Computed values

aqueous cleavage of the Si-Si bond of Si(OH)3-SiH2CH3 (a cluster model of carbon-doped silicon) by F⁻, 3 additional explicit water molecules, 1 M etchant, associative mechanism by ωB97M-V/SMD//B3LYP-D4 (remark: this method missed its lab check) → electronic energy of the reactant complex relative to the isolated reactants -57.9 kJ/mol, electronic energy of TS1 (Si–F bond formation) relative to the isolated reactants -35.6 kJ/mol, electronic energy of intermediate 1 (adduct) referenced to the infinitely separated reactants -47.9 kJ/mol, ΔE_el(TS2, Si–Si cleavage) vs. separated reactants 1.5 kJ/mol, electronic energy of the bond-cleaved second intermediate (new substituent at the center) measured from the reactants at infinite separation -18.3 kJ/mol, electronic energy ΔE of the third TS (transfer of H) measured from the isolated reactants -13.0 kJ/mol